First-principles data

ωB97M-V//ωB97X-D3(BJ) predicts that gaseous Mo(CO)4(PH3) (name: tetracarbonyl(phosphine)molybdenum) has a cation relaxation energy (E_relaxed − E_neutral geometry) of -0.33 eV and an anion relaxation energy (E_relaxed − E_neutral geometry) of -0.13 eV.

ωB97M-V//ωB97X-D3(BJ) gives gaseous Ge(NMe2)3 (name: tris(dimethylamido)germanium) a cation relaxation energy (E_relaxed − E_neutral geometry) of -0.98 eV and an anion relaxation energy (E_relaxed − E_neutral geometry) of -0.91 eV.